First-principles data

Na6Ge2O7 (space group No. 5), element: Na by DFT-r2SCAN → binding energy of the most weakly bound Na atom 3.78 eV, extraction voltage of the most weakly bound Na atom 3.78 V, volume occupied by the most loosely bound sodium atom -4.6 Å³, change in total magnetization of the cell upon extraction of one sodium atom 1 Bohr magnetons